* monoclinic Pb2CeCrO6 [P21/c, No. 14]: r2SCAN+U shifted to the HSE06 gap RI at 589 nm (close to the ab-plane normal) 2.40, principal refractive index at 589 nm (3° from a) 2.79, refractive index nb at 589 nm 2.83
* Cs2AgLaI6 [P-3m1]: r2SCAN+rVV10 centre of gravity of the occupied La 4f states with respect to the top of the valence band -1.15 eV, iodine 5p occupation number per atom 5.5, centre of gravity of the occupied I 5p states with respect to the top of the valence band -1.66 eV
* tetragonal Y5PdAl4 [P4/mmm, No. 123]: r2SCAN meta-GGA formation enthalpy -0.53 eV per atom
* monoclinic Tl2UGeS4 [P2/m, No. 10]: r2SCAN+rVV10 formation enthalpy -0.90 eV per atom
* MgCoIn [Pmmm]: r2SCAN meta-GGA negative of the ratio of the real to the imaginary part of the permittivity at 633 nm 0.19, solar absorptance of an opaque sample 42 %, visible light transmittance of a 10 nm film 25 %, hyperbolic bandwidth 0.00 eV, average interband ε₂ between 800 and 2500 nm 31
* triclinic C13H14FIN2 [P-1, No. 2]: r2SCAN+rVV10 rigidity modulus 5.3 GPa, Young's modulus (Y) 13.8 GPa, Poisson's coefficient ν 0.30, mass per unit volume 1.83 g/cm^3, hydrostatic bulk modulus 10.7 GPa, Ranganathan–Ostoja-Starzewski anisotropy index 2.5
* orthorhombic La6YMg5 [Cmmm, No. 65]: r2SCAN meta-GGA ε1 at 633 nm -8.8, ε″(633 nm) 18
* tetragonal BaSrMg2F8 [I-4, No. 82]: r2SCAN shifted to the HSE06 gap threshold energy for direct absorption of 1 per micrometer 8.99 eV, computed energy difference ΔE (absorption onset minus band gap) 0.09 eV, threshold energy for direct absorption of 10 per micrometer 9.57 eV, direct contribution to the absorption coefficient at 589 nm 0.00 per μm, theoretical maximum power conversion efficiency of a 0.5 μm thick solar cell from direct absorption 0.0 %
* monoclinic SrPb5Se6 [C2/m, No. 12]: r2SCAN+rVV10 avg. Bader vol. (Sr) 19.4 Å^3, avg. Bader vol. (Pb) 25.8 Å^3, avg. Bader vol. (Se) 33.8 Å^3
* monoclinic NaNpO3 [Cc, No. 9]: r2SCAN+U width of the fully spin-polarized energy window below the VBM 1.13 eV, energy of the other spin channel's band edge above the conduction band minimum 0.70 eV
* EuCo2(AsO4)2 [R-3]: r2SCAN+U rigidity modulus 41.9 GPa, Young's modulus (Y) 106 GPa, Poisson's coefficient ν 0.27, mass per unit volume 5.75 g/cm^3, hydrostatic bulk modulus 65.2 GPa, Ranganathan–Ostoja-Starzewski anisotropy index 0.88
* monoclinic SnSbSe2 [P21/m, No. 11]: r2SCAN+rVV10 elastic constant C46 -0.5 GPa
* orthorhombic Bi [Pmmn, No. 59]: r2SCAN+rVV10 imaginary part of the interband dielectric function at 0.5 eV 107, imaginary part of the interband dielectric function at 0.75 eV 73, imaginary part of the interband dielectric function at 1 eV 64, imaginary part of the interband dielectric function at 1.25 eV 62, imaginary part of the interband dielectric function at 1.5 eV 55, imaginary part of the interband dielectric function at 2 eV 27
* tetragonal La2CuAl7 [P4mm, No. 99]: r2SCAN meta-GGA minimum Cu–Al interatomic distance 2.42 Å, shortest Al–Al distance 2.56 Å, minimum La–Al interatomic distance 3.23 Å
* La3Y2Au3 [Immm]: r2SCAN meta-GGA rigidity modulus 20.9 GPa, Young's modulus (Y) 55.9 GPa, Poisson's coefficient ν 0.34, mass per unit volume 8.69 g/cm^3, hydrostatic bulk modulus 57.3 GPa, Ranganathan–Ostoja-Starzewski anisotropy index 0.12
* tetragonal Ti2MnNiPt2Al2 [P-4m2, No. 115]: r2SCAN meta-GGA spectral reflectance R(λ) at 450 nm 55 %, spectral reflectance R(λ) at 550 nm 54 %, spectral reflectance R(λ) at 633 nm 50 %, spectral reflectance R(λ) at 650 nm 49 %
* hexagonal Zr5GaSb3 [P63/mcm, No. 193]: r2SCAN meta-GGA D(EF) 0.38 per eV per atom
* hexagonal Cs4RbKBi2 [P-6m2, No. 187]: r2SCAN+SOC spin splitting ΔEVB 14 meV, α (VB spin splitting) 0.17 eV Å, spin-orbit-induced spin splitting in the conduction band 0.00 meV
* FeCo3 [Pm-3m]: r2SCAN meta-GGA minimum Fe–Co interatomic distance 2.50 Å
* tetragonal K2ZrI2Cl4 [I4/mmm, No. 139]: r2SCAN+rVV10 principal EFG component Vzz at the K site 0.78 ×10²¹ V/m², EFG asymmetry (K) 0.00, size of the K NMR quadrupolar coupling CQ 1.14 MHz, highest zero-field quadrupole resonance frequency of the K nuclei 0.568 MHz, principal EFG component Vzz at the Zr site 9.86 ×10²¹ V/m², EFG asymmetry (Zr) 0.00
* Ta4SeS [P4mm]: r2SCAN+rVV10 imaginary part of the interband dielectric function at 3 eV 13, imaginary part of the interband dielectric function at 5 eV 9.6
* C3H3LiMnO6 [P213]: r2SCAN+U+rVV10 highest spin moment in any atom-centred sphere 4.28 Bohr magnetons, average spin splitting in the highest 1 eV of occupied states 0.002 eV, mean spin-splitting energy over the first 1 eV of the unoccupied bands 0.011 eV, altermagnetic stabilisation energy, min E_other − min EAM 0.0 meV per magnetic atom
* LaMg16Al12 [I-43m]: r2SCAN meta-GGA bare conduction-electron plasma energy Ep 3.95 eV, lowest plasmon frequency 13.02 eV, negative of the ratio of the real to the imaginary part of the permittivity at 633 nm 1.1, solar absorptance of an opaque sample 21 %, visible light transmittance of a 10 nm film 13 %, average interband ε₂ between 800 and 2500 nm 74
* tetragonal RbAgC2 [P4/mmm, No. 123]: r2SCAN meta-GGA principal EFG component Vzz at the Rb site 9.48 ×10²¹ V/m², EFG asymmetry (Rb) 0.00, size of the Rb NMR quadrupolar coupling CQ 30.6 MHz, highest zero-field quadrupole resonance frequency of the Rb nuclei 15.3 MHz, principal EFG component Vzz at the Ag site -39.0 ×10²¹ V/m², EFG asymmetry (Ag) 0.00